Calculated properties

TaW2MoAs4 in #25 was studied in DFT (r2SCAN), where its resistivity at 300 K equals 25.3 μΩ cm.

Within DFT-PBEsol, Ga2NAs in #156 (+1% (0001) biaxial strain, out-of-plane dimension fixed) is found to have a resistivity at 300 K of 44.8 μΩ cm.

Y2NS in #160 was studied in DFT (r2SCAN), where its resistivity at 300 K equals 58.7 μΩ cm.

Within DFT-PBEsol, half-Heusler ScPtSn is found to have a resistivity at 300 K of 28.9 μΩ cm.

Within DFT (r2SCAN), CoInSb in #216 is found to have a resistivity at 300 K of 19.5 μΩ cm.

Within DFT (r2SCAN), SrPtAs in #194 (remark: doubtful) is found to have a resistivity at 300 K of 52.5 μΩ cm.

Hf3Ta2NbC6 in #164 was studied in DFT (r2SCAN), where its resistivity at 300 K equals 20.4 μΩ cm.

PdGaO2 in #166 was studied in DFT-PBEsol, where its resistivity at 300 K equals 4.5 μΩ cm.